PtZnSi4N4 in P4_2/mcm, tetragonal; HISS; elastic constant C44 -7.90 GPa
RbK2ScCl6 in R-3, rhombohedral; PBEsol; elastic constant C44 6.62 GPa; highest zone-centre vibration of the computed cell 281.1 cm⁻¹; energy of mixing from K3ScCl6 and Rb3ScCl6 in the R-3 structure 5.982 meV/atom; Poisson's ratio (Hill average) 0.325; longitudinal speed of sound in a polycrystal 3.357 km/s; transverse speed of sound in a polycrystal 1.711 km/s
In5P3AsSb in R3m, rhombohedral; PET-MAD-S 1.6 (machine-learned potential); elastic constant C44 23.30 GPa; Poisson's ratio (Hill average) 0.304; Vickers hardness (empirical estimate) 3.930 GPa; longitudinal speed of sound in a polycrystal 4.245 km/s; transverse speed of sound in a polycrystal 2.251 km/s; elastic Debye temperature 246.9 K
LiIrTe2 in R-3m, rhombohedral; MACE-MPA-0 (machine-learned potential); elastic constant C44 6.80 GPa; Poisson's ratio (Hill average) 0.345; longitudinal speed of sound in a polycrystal 2.857 km/s; transverse speed of sound in a polycrystal 1.389 km/s; elastic Debye temperature 161.7 K
KNa3Te2 in P-4m2, tetragonal; PET-OMat-S (machine-learned potential); elastic constant C44 6.54 GPa; Poisson's ratio (Hill average) 0.301; longitudinal speed of sound in a polycrystal 3.205 km/s; transverse speed of sound in a polycrystal 1.709 km/s; elastic Debye temperature 171.5 K
Y3RuZn2 in P4/mmm, tetragonal; SevenNet-0 (machine-learned potential); elastic constant C44 24.80 GPa; Poisson's ratio (Hill average) 0.348; longitudinal speed of sound in a polycrystal 4.152 km/s; transverse speed of sound in a polycrystal 2.005 km/s; elastic Debye temperature 239.5 K
RbCdIrBr6 in P312, trigonal; MACE-MPA-0+D3(BJ) (machine-learned potential); elastic constant C44 6.49 GPa; highest zone-centre vibration of the computed cell 213.5 cm⁻¹; Poisson's ratio (Hill average) 0.309; longitudinal speed of sound in a polycrystal 2.228 km/s; transverse speed of sound in a polycrystal 1.172 km/s; elastic Debye temperature 119.7 K
BaSrTe2O6 in R-3, rhombohedral; MACE-MPA-0+D3(BJ) (machine-learned potential); elastic constant C44 16.99 GPa; Poisson's ratio (Hill average) 0.306; longitudinal speed of sound in a polycrystal 3.675 km/s; transverse speed of sound in a polycrystal 1.944 km/s; elastic Debye temperature 240.1 K
Sn9Si in I-4; MACE-MPA-0 (machine-learned potential); elastic constant C44 14.10 GPa; highest zone-centre vibration of the computed cell 267.8 cm⁻¹; Poisson's ratio (Hill average) 0.358; Vickers hardness (empirical estimate) 1.789 GPa; longitudinal speed of sound in a polycrystal 3.145 km/s; transverse speed of sound in a polycrystal 1.480 km/s
ZrNbCB in P4/mmm, tetragonal; MACE-MPA-0 (machine-learned potential); elastic constant C44 148.9 GPa; Poisson's ratio (Hill average) 0.237; longitudinal speed of sound in a polycrystal 8.280 km/s; transverse speed of sound in a polycrystal 4.861 km/s; elastic Debye temperature 682.9 K
Ga5Al3N7P in P3m1, trigonal; MACE-MPA-0 (machine-learned potential); elastic constant C44 63.14 GPa; Poisson's ratio (Hill average) 0.264; Vickers hardness (empirical estimate) 11.63 GPa; longitudinal speed of sound in a polycrystal 7.133 km/s; transverse speed of sound in a polycrystal 4.043 km/s; elastic Debye temperature 579.9 K
Cd6S5Te in P3m1, trigonal; Stillinger-Weber (force field); elastic constant C44 33.17 GPa; Poisson's ratio (Hill average) 0.247; longitudinal speed of sound in a polycrystal 4.582 km/s; transverse speed of sound in a polycrystal 2.656 km/s; elastic Debye temperature 295.5 K
TiNi2P2 in I4/mmm, tetragonal; PET-OMat-S (machine-learned potential); elastic constant C44 30.25 GPa; Poisson's ratio (Hill average) 0.379; longitudinal speed of sound in a polycrystal 6.350 km/s; transverse speed of sound in a polycrystal 2.807 km/s; elastic Debye temperature 408.1 K
ZrOsSi in P-62m, hexagonal; SevenNet-l3i5 (machine-learned potential); elastic constant C44 55.82 GPa; Poisson's ratio (Hill average) 0.386; longitudinal speed of sound in a polycrystal 5.097 km/s; transverse speed of sound in a polycrystal 2.194 km/s; elastic Debye temperature 292.0 K
LaMg2Ag4 in I4/mmm, tetragonal; PET-OMAD-S (machine-learned potential); elastic constant C44 14.49 GPa; Poisson's ratio (Hill average) 0.350; longitudinal speed of sound in a polycrystal 3.563 km/s; transverse speed of sound in a polycrystal 1.710 km/s; elastic Debye temperature 209.7 K
Ga2GeTe in I-42d, tetragonal; PET-MAD-S 1.6 (machine-learned potential); elastic constant C44 39.06 GPa; Poisson's ratio (Hill average) 0.271; longitudinal speed of sound in a polycrystal 4.191 km/s; transverse speed of sound in a polycrystal 2.349 km/s; elastic Debye temperature 261.4 K